DFT results

alpha-aluminium oxide, C-Y pair (C_Al–Y_Al), charge 0, spin 1/2, about C1 symmetry, nucleus: O with 1 C at 1.39 Å and 3 Al at 1.99 to 2.20 Å, 1.39 Å from the atom with the most spin; PBEsol on HSE06 geometries; ¹⁷O A_iso -12.7 MHz; anisotropic ¹⁷O hyperfine coupling constant b (A∥ = a + 2b) -13.4 MHz; eQV_zz/h at the ¹⁷O nucleus -8.51 MHz; atomic spin population (Voronoi partitioning) 0.074 electrons